Simulation summary

According to HSE06 (partly with r²SCAN force constants) + T-matrix and Boltzmann transport, Hf incorporated on the Al sublattice (HfAl) in AlAs (net charge +1 per defect, number density 1 x 10^20/cm^3, scattering by free charge carriers excluded) (remark: the same calculation in r2SCAN missed its lab check on dopants that give free carriers; the defect's scattering is probably a little low) has a phononic thermal conductivity kph at 200 K of 36.3 W/(m K), a phononic thermal conductivity kph at 400 K of 22.9 W/(m K) and a phononic thermal conductivity kph at 600 K of 17.1 W/(m K).

At the CCSD(T)//ωB97X-D3(BJ) level, the gas-phase dissociative electron attachment e⁻ + PH2(OEt) → PH2 + OEt⁻ (remark: not checked against measurements) shows a 0 K thermochemical limit for the reaction of 1.73 eV.

According to r2SCAN, an H atom (neighbours Zn at 1.62 Å (which has 3 O), Zn at 1.69 Å (3 O); nearest O at 2.75 and 2.84 Å) at an O vacancy holding one H (charge 0; as H on metal; the missing O was bonded to 1 In and 2 Zn; nearest metals Zn at 1.3 Å, Zn at 2.1 Å, In at 2.1 Å, Ga at 3.1 Å and Zn at 3.7 Å) in low-density amorphous structure of InGaZnO4 at 5.53 grams per cubic centimetre (remark: a learned potential made the glass; it may ionize in a larger cell; this form is never the stable one in HSE06) has a s-orbital spin population in the atom's PAW sphere of 0.025 electrons.

At the ωB97M-V with measured sublimation enthalpies and rev-vdW-DF2's formation energy of the solid level, the gas-to-solid reaction forming one TaSi2(s) from TaCl5(g) and 9/2 Si2H6(g), with 5/2 SiCl2(g), 9/2 H2(g) and 9/2 SiH4(g) as by-products (remark: this method missed its lab check) shows a heat of reaction at 298 K (ΔH) of 0.29 eV.

According to LDA, a SrTiO3-based perovskite alloy with 4 Y on the Sr sublattice and 4 Al on the Ti sublattice per 8 formula units (single stress-free SQS, space group P1, pseudocubic axes a ≤ b ≤ c, single-domain response at 0 K and constant strain) (remark: the same calculation in r2SCAN+rVV10 missed its lab check; the cell is polar, so this may be a frozen ferroelectric's response; omits the quantum motion that keeps real SrTiO3 non-polar) has an a-axis relative permittivity between −1 and +1 MV/cm of 41.3, an a-axis polarisation induced by a field of 1 MV/cm in the less polarisable sense of 3.55 μC/cm2, an a-axis stored energy density U at 1 MV/cm for the stiffer polarity of 1.74 J/cm³, a change in a-axis polarization from 0 to 1 MV/cm for the field polarity with the larger response of 3.57 μC/cm2 and an ESD at 1 MV/cm along a (softer bias polarity) of 1.76 J/cm³.

According to ωB97M-V//ωB97X-D3(BJ), the gas-phase dissociation Mo(EtCp)(CO)2⁻ → Mo(CO)2 + EtCp⁻ (remark: not checked against measurements; a ground state's spin is unsure) has a 0 K dissociation energy of 4.28 eV.

According to B3LYP-D4/C-PCM with 12 explicit outer waters, [TiO(C2H4NO2)(OH)3(H2O)]2- in aqueous media (octahedral, singlet, ligand bound by 1 amine N; ligand, in any protonation state: glycinate) has an average Ti–N(amino) bond distance of 2.277 angstrom, a mean bond length ⟨Ti–O_oxo⟩ of 1.684 angstrom, an average Ti–O distance to the hydroxo ligands of 1.970 angstrom, a mean Ti–O(water) bond distance of 2.624 angstrom, a number of solute–outer water hydrogen bonds with the solute as donor of 2 and a number of H-bonds accepted from outer-shell waters of 12.

At the r²SCAN+rVV10 level, a free-standing (110) film of 8 cation layers cut from polar orthorhombic (Pca21) Hf0.5Zr0.5O2 (polar axis c, Hf and Zr in alternate planes, 2×1 cell, bare) (remark: not checked against measurements) shows an out-of-plane distance between metal-ion layers 1 and 2, numbered from each free surface and averaged over the two of 1.296 angstrom, an out-of-plane distance between metal-ion layers 2 and 3, numbered from each free surface and averaged over the two of 2.226 angstrom, an out-of-plane distance between metal-ion layers 3 and 4, numbered from each free surface and averaged over the two of 1.483 angstrom and an out-of-plane distance between metal-ion layers 4 and 5, numbered from each free surface and averaged over the two of 2.130 angstrom.

At the r²SCAN + a Boltzmann size-effect model level, D022-TiGa3 [I4/mmm, no. 139] ((111) single crystal, transport along [1-10], fully diffuse surface scattering (p = 0)) (remark: not checked against measurements; its bulk resistivity comes from a calculation that missed its lab check) shows a thin-film resistivity at 295 K and 5 nm thickness of 18.2 uOhm cm, a thin-film resistivity at 295 K and 10 nm thickness of 14.9 uOhm cm and a thin-film resistivity at 295 K and 20 nm thickness of 13.1 uOhm cm.

According to optB88-vdW//r²SCAN+rVV10, the reaction N-H* + Ru(EtCp)2 → N-Ru(EtCp)* + EtCpH (Ru(EtCp)2 = bis(ethylcyclopentadienyl)ruthenium) on amorphous Si3N4 with 4.3 NH2 and 4.3 NH per 100 Å² of surface (A = 1.16 nm² per cell) (remark: r2SCAN+rVV10 missed its lab check on barriers; a higher saddle may lie on the way; a lower path may exist; its edge-sharing tetrahedra may be unusually reactive; one patch of a glass that a learned potential made; the slab has a lower form) has a saddle-point energy relative to the isolated reactants of 1.29 eV.

According to HSE06, Fe incorporated on the Al sublattice (FeAl) in corundum (Al2O3) (N↑ − N↓ equivalent to 2 μB at q = +1 and 3 μB at q = 0, higher-lying local minimum at q = 0) (remark: a lower electronic state was found; such values missed their lab check) has a relaxation energy in charge state +1, from the equilibrium geometry of charge state 0 of 1.22 eV, a SHR in charge state +1, from the geometry of charge state 0 of 16, an effective phonon frequency ħΩ for charge state +1 in the +1/0 configuration coordinate diagram of 65 meV, a relaxation energy in charge state 0, from the equilibrium geometry of charge state +1 of 1.43 eV, a SHR in charge state 0, from the geometry of charge state +1 of 19 and an effective phonon frequency ħΩ for charge state 0 in the +1/0 configuration coordinate diagram of 67 meV.

According to PBE0-D3(BJ), the gas-phase reaction Ni(CO)3(CNMe) → Ni(CO)3 + CNMe (CNMe: methyl isocyanide) (remark: this method missed its lab check) has a bond dissociation enthalpy (BDE) at 298 K of 123.1 kJ mol⁻¹ and a reaction entropy change at 298 K, 1 bar of 135 J/(mol K).